Calculated properties

At the transition-state theory on rev-vdW-DF2//r2SCAN+rVV10 level, the etch step (*Si)2SiF2 + Br2(g) → (*Si)SiBrF2 + *SiBr (Br2 breaking the Si-Si back bond; once the site has reacted with 1 F2) on Si(111), with one F on each top Si atom (1.15 nm² cell) (remark: r2SCAN+rVV10 missed its lab check on barriers; a lower path may exist; an adsorbed atom starts beneath the surface) shows a log10 of the rate of crossing the barrier in s⁻¹ (from the gas at 1 Torr, per free site, 25 °C) of -4.7, a log10 of the rate of crossing the barrier in s⁻¹ (from the gas at 1 Torr, per free site, 250 °C) of -1.8, a log10 of the rate of crossing the barrier in s⁻¹ (from the gas at 1 Torr, per free site, 600 °C) of 0.0, a log10 of the rate constant of crossing the barrier in s⁻¹ (from the adsorbed state, 25 °C) of 2.7 and a log10 of the rate constant of crossing the barrier in s⁻¹ (from the adsorbed state, 250 °C) of 6.8.
At the r2SCAN+rVV10 level, tellurium at the selenium position (Te_Se) in α-GeSe (#62) shows a Bader charge of the Te atom (defect charge 0) of -0.39 e.